r²SCANh predicts that ordered Mg$_{0.4}$Cd$_{0.4}$Hg$_{0.2}$Se$_{0.2}$Te$_{0.8}$ (space group C2) (remark: doubtful: it includes the strain energy of another functional's geometry) has a Cd$_{4}$HgSeTe$_{4}$–Mg$_{4}$HgSeTe$_{4}$ mixing energy (I$\bar{4}$ endmembers as reference) of 0.240 meV per atom.